1. HP-bismuth trioxide, Si on the Bi site (Si_Bi) (3-fold site), substitution level 1/16: r²SCAN unit-cell parameter a 7.788 Å, lattice parameter c 6.305 Å, average distance from the impurity site to the 3 nearest atoms 1.577 Å, relative change in volume per atom 3.199 %
2. Ni5SiSe2 (space group I4/mmm, tetragonal): r²SCAN+D3(BJ) unit-cell parameter a 3.530 Å, lattice parameter c 17.66 Å, density ρ 7.234 g/cm³, mean NN distance 2.344 Å, average layer-to-layer distance 8.831 Å
3. Sr2MgIr4Sn3 (space group P-4m2, tetragonal): r²SCAN unit-cell parameter a 4.418 Å, lattice parameter c 11.18 Å
4. Mg3Si2 (space group P4/mbm, tetragonal), Al on the Si site (Al_Si), substitution level 1/16: r²SCAN unit-cell parameter a 6.919 Å, lattice parameter c 4.006 Å, mean distance between the dopant and the closest atom 2.390 Å, relative change in volume per atom 0.771 %
5. wurtzite gallium(III) phosphide, B on the Ga site (B_Ga), substitution level 1/18: r²SCAN unit-cell parameter a 3.807 Å, lattice parameter c 6.277 Å, average distance from the impurity site to the 4 nearest atoms 2.068 Å, relative change in volume per atom -2.753 %
6. Li8N2Te (space group I41md, tetragonal): r²SCAN unit-cell parameter a 7.167 Å, lattice parameter c 10.19 Å; vs experiment: a = 7.062, c = 9.969 Å (tetragonal)
7. CaAg6Ga4 (space group P-6m2, hexagonal), Au on the Ag site (Au_Ag) (10-fold site), substitution level 1/18: r²SCAN unit-cell parameter a 7.366 Å, lattice parameter c 4.314 Å, average distance from the impurity site to the 10 nearest atoms 2.929 Å, relative change in volume per atom -0.075 %
8. HfTi2Ni2Si3 (space group Pm, monoclinic), Cu on the Ni site (Cu_Ni) (5-fold site), substitution level 1/8: r²SCAN unit-cell parameter a 4.583 Å, b-axis lattice constant 3.612 Å, lattice parameter c 7.040 Å, average distance from the impurity site to the 5 nearest atoms 2.455 Å, relative change in volume per atom 0.363 %
9. BeCdGe2P4 (space group I-4, tetragonal), Sn on the Ge site (Sn_Ge) (site 1 of 2), substitution level 1/10: r²SCAN unit-cell parameter a 5.466 Å, lattice parameter c 10.77 Å, average distance from the impurity site to the 4 nearest atoms 2.518 Å, relative change in volume per atom 1.202 %
10. Ni3Cu3S8 (space group R-3m, rhombohedral), Au on the Cu site (Au_Cu) (6-fold site), substitution level 1/6: r²SCAN unit-cell parameter a 6.793 Å, lattice parameter c 16.82 Å, average distance from the impurity site to the 6 nearest atoms 2.451 Å, relative change in volume per atom 1.980 %
11. Sr2CaIr (space group Pnma), Co substituting for Ir, 1 in 8: r²SCAN unit-cell parameter a 7.884 Å, b-axis lattice constant 9.875 Å, lattice parameter c 6.932 Å, average distance from the impurity site to the 8 nearest atoms 3.178 Å, relative change in volume per atom 0.310 %
12. Ga4Se3S (space group Pmc21, orthorhombic), Br on the Se site (Br_Se) (site 3 of 3), substitution level 1/12: r²SCAN+D3(BJ) unit-cell parameter a 3.715 Å, b-axis lattice constant 6.441 Å, lattice parameter c 16.02 Å, average distance from the impurity site to the 3 nearest atoms 2.718 Å, relative change in volume per atom 0.416 %